DFT results

Calculations on cyclo[C(CH2CH3)CH2CH2CH2CH2CH2] adsorbed on Mo(110) with rev-vdW-DF2 yield a minimum bond length from adsorbed-species carbon to surface molybdenum of 2.36 Å, a minimum bond length from adsorbed-species hydrogen to surface molybdenum of 1.92 Å, a longest C-C bond length in the adsorbate of 1.54 Å and a longest carbon-hydrogen bond length in the adsorbate of 1.22 Å.